Computed values

rhombohedral Be2BO3H (R-3c, #167) (under biaxial strain of -3% in the (0001) plane) was studied in HSE06, where its CBM effective mass equals 1.22 m0.